Calculated properties

SnO, two-dimensional crystal, uniaxial strain εxx = +1%, x ∥ shortest lattice vector by SevenNet-l3i5 (machine-learned potential) → strain energy 0.069 meV/atom, in-plane uniaxial stress (+ tensile, − compressive) 0.059 N/m